First-principles data

| compound | theory | remark | standard deviation over sites of the Fermi level, counted upwards from the conduction band minimum, at which the ion takes two electrons and parts into a neutral O vacancy and a distant ion (charge +1) [eV] |
|---|---|---|---|
| chlorine substituting for oxygen in amorphous InGaZnO4 generated with a cooling rate of 270 K/ps | r²SCAN | a learned potential made the glass; not checked against measurements | 0.44 |